[HSE06-D3(BJ)//r2SCAN+rVV10] hydroxylated α-cristobalite SiO2(101) (single silanols, 4.9 OH/nm²), reaction O-AsCl2* + H2O → O-AsCl(OH)* + HCl (co-reactant's ligand exchange; following O-H* + AsCl3 → O-AsCl2* + HCl; the grafted As is bonded to one O of the surface), simulation cell of area 1.63 nm² (remark: not checked against measurements): binding energy of the reactant to the surface (negative if bound) = -0.77 eV, net energy change from isolated reactants to isolated products = 0.31 eV, overall reaction energy at the most favourable site found (isolated reactants → isolated products) = 0.04 eV, net energy change for adsorption plus surface reaction, starting from separated reactants and excluding product desorption = -0.10 eV, gaseous product desorption energy = 0.41 eV
[DFT (LDA)] Hf0.5Zr0.5O2 in the polar orthorhombic Pca2_1 structure with Gd replacing 6.25% and Si replacing 3.12% of the cations, charge-balanced by vacancies on 1.56% of the O sites, stress-free, Zr15Hf14Gd2SiO63 SQS supercell, one configuration: direction-averaged clamped-strain static permittivity = 24.6, static dielectric tensor component ε11 at fixed strain, with 1 along the long axis a = 20.8, κ along b (static, fixed strain) = 25.9, static dielectric constant along the polar c axis at fixed strain = 27.1
[r2SCAN+rVV10] SiMe4 adsorbed on bare Pd(111), not dissociated, surface concentration 0.95E14 cm-2 (remark: this method missed its lab check): ΔE_ads (negative means binding) = -0.74 eV
[DFT (r2SCAN)] Ta2C (P-3m1), Be migration by the interstitial mechanism: Bader charge on Be at the saddle point = 0.91 e, μ(Be) at the transition state = 0 μ_B, relaxation volume at the saddle point = 9.5 Å3, minimum Be-C distance at the transition state = 1.73 Å, minimum Be-Ta distance at the transition state = 2.08 Å